First-principles data

perovskite CaTiO3 with 4 Sr for Ca and 4 Hf for Ti in 8 formula units, one quasi-random cell, stress-free, space group P1, pseudocubic axes a ≤ b ≤ c by GGA-PBEsol (remark: not checked against measurements; the perovskite cell's tilts and polarity may come from its cation order) → largest deviation of a cell angle from 90° 0.1 degrees